DFT results

β-Si3N4 [P63/m], C on Si's site next to Ge on Si's site, charge -2, C1 symmetry by HSE06 at r2SCAN's lattice (remark: further local modes may be missing) => average C–N bond length over 3 bonds to the defect C 1.492 Å